{"formula": "PtS8Sn3", "sg": "R-3m", "case": "under biaxial strain of +1.6% in the (0001) plane", "xc": "vdW-DF", "average volume per atom [Å³/atom]": 25.8}